DFT results

According to rev-vdW-DF2//r2SCAN+rVV10, NH2 at the mono-H-terminated Si(111) surface, one H per topmost Si (not dissociated, surface concentration 0.87E14 cm-2) (remark: not checked against measurements; at best metastable, as a reacted form is lower in r2SCAN+rVV10; a bond of the surface opens) has an adsorbate binding energy Eb (more negative = stronger binding) of -1.34 eV.
According to r2SCAN+rVV10, HF adsorbed on an amorphous SiO2 surface carrying 4.1 F per nm² (not dissociated, surface concentration 0.69E14 cm-2) (remark: not checked against measurements; one small patch, and a learned potential made the glass; the surface is metastable, as it has a lower form) has an adsorbate binding energy Eb (more negative = stronger binding) of -0.41 eV.